Computed values

| Crystal | Symmetry | System | Method | Hydrolysis reaction energy ΔE for H$_2$Te generation [eV per H₂O] |
|---|---|---|---|---|
| ZnBeTe$_2$ (zinc beryllium telluride) | I$\bar{4}$2d | anion: Te | r2SCAN+rVV10 | -1.72 |